hybrid DFT (HSE06) predicts that the v_{N}-Ge_{Ga} complex in GaN (charge +1, spin 1/2, about C3v symmetry, nucleus: Ga with 4 N at 1.94 to 1.97 Å, 3.23 Å from the atom with the most spin, mean of 3 alike) (remark: the isotropic part lacks core polarization) has a principal ⁶⁹Ga hyperfine value (smallest in size) of 30.0 MHz, a principal ⁶⁹Ga hyperfine value (middle in size) of 30.3 MHz and a principal ⁶⁹Ga hyperfine value (largest in size) of 41.2 MHz.
hybrid DFT (HSE06) gives the Si_{Ga}-Mg_{Ga} complex in β-Ga2O3 (C2/m, monoclinic) (charge +1, spin 1/2, on the Ga site with 4 O at a mean 1.84 Å and the Ga site with 6 O at a mean 2.00 Å, about C1 symmetry, nucleus: Ga with 4 O at 1.82 to 1.86 Å, 3.27 Å from the atom with the most spin) (remark: the isotropic part lacks core polarization) a principal ⁶⁹Ga hyperfine value (smallest in size) of -3.70 MHz, a principal ⁶⁹Ga hyperfine value (middle in size) of -4.72 MHz and a principal ⁶⁹Ga hyperfine value (largest in size) of -5.03 MHz.
hybrid DFT (HSE06) gives the Si_{As}-Ga_{As} complex in GaAs (charge +1, spin 1, about Cs symmetry, nucleus: Ga with 3 Ga at 2.55 to 2.59 Å, part of the defect and with the most spin) (remark: the ground state is unsure; the isotropic part lacks core polarization) a principal ⁶⁹Ga hyperfine value (smallest in size) of -101 MHz, a principal ⁶⁹Ga hyperfine value (middle in size) of -114 MHz and a principal ⁶⁹Ga hyperfine value (largest in size) of -232 MHz.